Calculated properties

With PBE0-D3(BJ), we obtain for the gas-phase reaction ZrH4 → ZrH3 + H a Zr-H bond length to the leaving ligand in the reactant of 1.843 angstrom, a total bond order to the leaving ligand (Wiberg-Mayer analysis) of 0.91, a relaxed force constant (1/compliance constant) of the scissile bond of 167 N/m, a QTAIM charge of the leaving ligand in the reactant of -0.55 e and a bond snapping energy (electronic, unrelaxed fragments) of 309 kJ/mol.